Simulation summary

NiSi2 (Fm-3m, cubic), V_Ni–N complex, N next to 3 Si | r2SCAN | lowest of the three local vibrational mode energies of N (host atoms fixed): 40 meV | ħω_2 of N in the frozen host (ω1 ≤ ω2 ≤ ω3): 88 meV | vibrational quantum hν of N in a rigid host (stiffest of three modes): 89 meV